Crystal & Theory & Remark & Thermochemical reaction threshold ΔE(0 K) [eV] \\
\hline
the gas-phase dissociative ionization e⁻ + TeHF → TeF⁺ + H + 2 e⁻ & r2SCAN-D4//ωB97X-D3(BJ) & not checked against measurements & 11.69 \\